- AlGaCu₂O₄ (P3̄m1): r²SCAN mean atoms-in-molecules (AIM) basin volume for Cu 13.7 Å³, mean atoms-in-molecules (AIM) basin volume for Ga 6.7 Å³, mean atoms-in-molecules (AIM) basin volume for Al 3.3 Å³, mean atoms-in-molecules (AIM) basin volume for O 11.5 Å³
- MnSr₂As₂ (Cmc2₁): r2SCAN+rVV10 mean atoms-in-molecules (AIM) basin volume for Sr 20.5 Å³, mean atoms-in-molecules (AIM) basin volume for Mn 16.6 Å³, mean atoms-in-molecules (AIM) basin volume for As 40.0 Å³
- AgBa₂LiO₄ (P4/mmm): r²SCAN mean atoms-in-molecules (AIM) basin volume for Li 4.0 Å³, mean atoms-in-molecules (AIM) basin volume for Ag 16.4 Å³, mean atoms-in-molecules (AIM) basin volume for Ba 23.3 Å³, mean atoms-in-molecules (AIM) basin volume for O 15.2 Å³
- Cr₂La₂C₃ (C2/m): r²SCAN mean atoms-in-molecules (AIM) basin volume for La 20.9 Å³, mean atoms-in-molecules (AIM) basin volume for Cr 9.9 Å³, mean atoms-in-molecules (AIM) basin volume for C 14.4 Å³
- FeMn₃AsP₃ (Pm): r²SCAN mean atoms-in-molecules (AIM) basin volume for Mn 9.8 Å³, mean atoms-in-molecules (AIM) basin volume for Fe 10.1 Å³, mean atoms-in-molecules (AIM) basin volume for As 16.7 Å³, mean atoms-in-molecules (AIM) basin volume for P 15.7 Å³
- Al2SbSe4 (P4/nnc): r2SCAN+rVV10 mean atoms-in-molecules (AIM) basin volume for Al 6.1 Å³, mean atoms-in-molecules (AIM) basin volume for Sb 28.0 Å³, mean atoms-in-molecules (AIM) basin volume for Se 35.5 Å³
- Rh₇B₃ (P6₃mc): r²SCAN mean atoms-in-molecules (AIM) basin volume for Rh 13.8 Å³, mean atoms-in-molecules (AIM) basin volume for B 6.3 Å³
- Ga₃OsTb (Pm3̄m): r²SCAN mean atoms-in-molecules (AIM) basin volume for Tb 16.0 Å³, mean atoms-in-molecules (AIM) basin volume for Os 22.1 Å³, mean atoms-in-molecules (AIM) basin volume for Ga 16.4 Å³
- C₂₆H₂₀N₄O₁₈Tb₂ (P1̄): r2SCAN+rVV10 mean atoms-in-molecules (AIM) basin volume for N 9.3 Å³, mean atoms-in-molecules (AIM) basin volume for H 4.8 Å³, mean atoms-in-molecules (AIM) basin volume for Tb 13.3 Å³, mean atoms-in-molecules (AIM) basin volume for C 9.1 Å³, mean atoms-in-molecules (AIM) basin volume for O 15.5 Å³
- Tm₂O₂Se (P3̄m1): r²SCAN mean atoms-in-molecules (AIM) basin volume for Tm 13.1 Å³, mean atoms-in-molecules (AIM) basin volume for O 13.7 Å³, mean atoms-in-molecules (AIM) basin volume for Se 28.3 Å³
- Os₂Er (P6₃/mmc): r²SCAN mean atoms-in-molecules (AIM) basin volume for Er 14.0 Å³, mean atoms-in-molecules (AIM) basin volume for Os 19.3 Å³
- SnPdS₄ (C2/m): r2SCAN+rVV10 mean atoms-in-molecules (AIM) basin volume for Pd 13.9 Å³, mean atoms-in-molecules (AIM) basin volume for Sn 14.3 Å³, mean atoms-in-molecules (AIM) basin volume for S 23.9 Å³
- skutterudite Ir₂Sn₃Te₃: r2SCAN+rVV10 mean atoms-in-molecules (AIM) basin volume for Sn 22.6 Å³, mean atoms-in-molecules (AIM) basin volume for Ir 22.8 Å³, mean atoms-in-molecules (AIM) basin volume for Te 30.1 Å³
- Ir₄VNb₃ (P2/m): r²SCAN mean atoms-in-molecules (AIM) basin volume for Nb 12.5 Å³, mean atoms-in-molecules (AIM) basin volume for V 9.7 Å³, mean atoms-in-molecules (AIM) basin volume for Ir 19.0 Å³
- Mo₂MgCaO₈ (I4̄m2): r²SCAN mean atoms-in-molecules (AIM) basin volume for Ca 11.1 Å³, mean atoms-in-molecules (AIM) basin volume for Mg 5.5 Å³, mean atoms-in-molecules (AIM) basin volume for Mo 10.7 Å³, mean atoms-in-molecules (AIM) basin volume for O 15.8 Å³
- Al₂Pd₂NiMnTi₂ (P4̄m2): r²SCAN mean atoms-in-molecules (AIM) basin volume for Ti 9.5 Å³, mean atoms-in-molecules (AIM) basin volume for Mn 16.1 Å³, mean atoms-in-molecules (AIM) basin volume for Ni 16.2 Å³, mean atoms-in-molecules (AIM) basin volume for Pd 21.5 Å³, mean atoms-in-molecules (AIM) basin volume for Al 7.6 Å³